amorphous SiBCN with 8% H (modelled as Si28B24N54C8H10), one CO molecule, at one cell's lowest site, centred 3.14 Å from the nearest atom of the undisturbed glass, closest contact O to H 2.79 Å
functional: r²SCAN on r²SCAN+rVV10 geometries
remark: not checked against measurements; the glass is a bond-switching model; for the intact gas, which may also react with the glass
E_sol (vs. free gas, < 0 if bound): -0.17 eV